(110) LaScGa2 surface (space group #225), film thickness 10.0 Å | HISS (remark: doubtful: it includes the strain energy of another functional's geometry) | surface energy γ 0.98 J/m^2
(10-10) Bi2SbTe surface (space group #166), film thickness 8.0 Å | DFT-HSE06 (remark: doubtful: it includes the strain energy of another functional's geometry) | surface energy γ 0.26 J/m^2
Mg4ScSe5 (space group I4/mmm), (100) surface, 5.8 Å film | DFT-PBEsol | surface energy γ 0.92 J/m^2
(11-20) CaPtAl2 surface (space group #160), film thickness 10.8 Å | DFT-r2SCAN | surface energy γ 1.24 J/m^2
TaRh2Al (space group I4/mmm), (100) surface, 6.1 Å film | mBEEF | surface energy γ 2.49 J/m^2
(110) Cs2KCrBr6 surface (space group #225), film thickness 15.7 Å | SevenNet-0 (machine-learned potential) | surface energy γ 0.11 J/m^2
(10-10) BaZrNb2O8 surface (space group #164), film thickness 5.1 Å | DFT-r2SCAN | surface energy γ 1.77 J/m^2
(110) Ta2Mo surface (space group #139), film thickness 4.5 Å | SevenNet-l3i5 (machine-learned potential) | surface energy γ 1.92 J/m^2
CaPtAl (space group P4/nmm), (100) surface, 6.3 Å film | MS0 (remark: doubtful: it includes the strain energy of another functional's geometry) | surface energy γ 1.15 J/m^2
(101) BaCaZn surface (space group #129), film thickness 11.1 Å | PET-OMAD-S (machine-learned potential) | surface energy γ 0.47 J/m^2
(100) BaSF surface (space group #12), film thickness 5.9 Å | DFT-HSE06 | surface energy γ 0.59 J/m^2
(11-20) CaPtZn2 surface (space group #160), film thickness 4.4 Å | PET-OMat-S (machine-learned potential) | surface energy γ 0.75 J/m^2
Rh3CuGa4 (space group I4/mmm), (100) surface, 8.0 Å film | MACE-MPA-0 (machine-learned potential) | surface energy γ 0.90 J/m^2
B3P2As (space group P3m1), (11-20) surface, 8.1 Å film | WC (remark: doubtful: it includes the strain energy of another functional's geometry) | surface energy γ 1.98 J/m^2
(110) TaSe4 surface (space group #124), film thickness 16.7 Å | DFT-HSE06 (remark: doubtful: it includes the strain energy of another functional's geometry) | surface energy γ -0.01 J/m^2
(001) Ir2O2F3 surface (space group #15), film thickness 13.6 Å | DFT-HSE06 (remark: doubtful: it includes the strain energy of another functional's geometry) | surface energy γ 1.60 J/m^2
(101) AgCuGa4 surface (space group #123), film thickness 13.7 Å | MACE-MPA-0 (machine-learned potential) (remark: doubtful: the cells may differ in a second way, such as a distortion that only some of them made, so their differences needn't come from the stated change) | surface energy γ 0.58 J/m^2
(100) TiPt8 surface (space group #139), film thickness 16.6 Å | DFT (LDA) (remark: doubtful: it includes the strain energy of another functional's geometry) | surface energy γ 2.91 J/m^2
(11-20) Al4P3As surface (space group #156), film thickness 9.7 Å | DFT-r2SCAN | surface energy γ 0.89 J/m^2
(001) WPt2 surface (space group #63), film thickness 11.3 Å | DFT-HSE06 (remark: doubtful: it includes the strain energy of another functional's geometry) | surface energy γ 2.19 J/m^2
(001) Pt5Cu6Zn surface (space group #71), film thickness 11.4 Å | DFT-r2SCAN | surface energy γ 1.92 J/m^2
(100) Ru6Pt surface (space group #12), film thickness 13.3 Å | DFT-HSE06 (remark: doubtful: it includes the strain energy of another functional's geometry) | surface energy γ 2.95 J/m^2
(10-10) AuPd2InSn2 surface (space group #164), film thickness 7.9 Å | r²SCAN+SOC (remark: doubtful: it includes the strain energy of another functional's geometry) | surface energy γ 0.53 J/m^2
(110) FrInO2 surface (space group #122), film thickness 6.7 Å | DFT-PBEsol | surface energy γ 0.69 J/m^2